GGA-PBE run on orthorhombic Nb2CN(100) [Imm2, no. 44], 9.0-Å-thick slab finished: surface energy γ = 2.65 J/m²